Computed values

B1 magnesia, +1.6% biaxial strain in the (111) plane, other dimensions held by PBE → energy relative to the unstrained cell 5.522 meV/atom, mean in-plane stress, positive in tension 5.952 GPa
CsHgBr3 in Pm-3m, -1% uniaxial strain along [111] by PBEsol → energy relative to the unstrained cell 0.242 meV/atom, uniaxial stress, positive in tension -0.215 GPa